Computed values

- one rhenium atom on a suspended hexagonal BN single layer with one nitrogen monovacancy, as adsorbed, bottom-side approach: r²SCAN+rVV10 Bader charge of Re -0.22 e, local magnetic moment on the Re atom from Hirshfeld partitioning 1.83 Bohr magnetons, total magnetic moment 2 Bohr magnetons, nearest-neighbor Re–B distance 2.05 angstrom